Calculated properties

formula, system, method, remark, result
pristine Ru(0001), "surface Ru atom (bonded to 9 Ru, and to C and Cr of the adsorbate; level with the adsorbate-free surface's top heavy atom) beside reacted Cr(CO)6 (split into C4CrO4 (on Ru) and 2 × CO (on Ru)), coverage = 0.99/nm2", PBEsol ΔSCF on r²SCAN+rVV10 geometries, "its lab check passed, but had no case like this; other products may be lower", "Ru 3d5/2 binding energy (referenced to the Fermi level, calibrated to one measured line) 279.85 eV; XPS chemical shift of Ru 3d5/2 from the substrate component -0.14 eV"
clean RuAl(110) slab, "surface Ru atom (bonded to 6 Al and 4 Ru, and to Ti and I of the adsorbate; 0.1 Å above the adsorbate-free surface's top heavy atom; one of 2 alike) beside reacted TiI4 (split into I3Ti (on Al and Ru) and I (on Al and Ru)), coverage = 1.00/nm2", PBEsol ΔSCF on r²SCAN+rVV10 geometries, "its lab check passed, but had no case like this; its calibration, in a metal, may not carry over; other products may be lower", "Ru 3d5/2 binding energy (referenced to the Fermi level, calibrated to one measured line) 279.13 eV"
α-cristobalite SiO2(101) with 2.4 OSiMe3 and 2.4 OH per nm², "Ru atom (in O4Ru; bonded to 4 O) of reacted RuO4 (turned into CH3O4Ru (with CH3 from the slab, on Si)), coverage 0.61 per nm²", HSE06 ΔSCF on r²SCAN+rVV10 geometries, "its lab check passed, but had no case like this; one of several forms of this termination; its calibration, in a metal, may not carry over; other products may be lower; less sure, as electrons probably drifted into a level that the hole pulls down; functionals disagree widely; less sure for a transition metal in a compound", Ru 3d5/2 XPS peak position on a binding-energy scale zeroed at the adsorbate-free surface's vacuum level and calibrated with one measured line 291.64 eV
clean TiN(100) slab, "Ru atom (in O3Ru; bonded to 3 O, and to N of the surface) of the adsorbed product of the step RuO4 → RuO3* + O*, coverage = 0.86/nm2", r²SCAN ΔSCF on r²SCAN+rVV10 geometries, "its lab check passed, but had no case like this; may be in another magnetic state; its calibration, in a metal, may not carry over; the product may have lower forms; less sure for a transition metal in a compound", "Ru 3d5/2 binding energy (referenced to the Fermi level, calibrated to one measured line) 279.80 eV"